Computed values

- ScCu2InO4 in C2/m, +2% uniaxial strain along [001]: PBEsol average strain perpendicular to the loading direction -0.486 %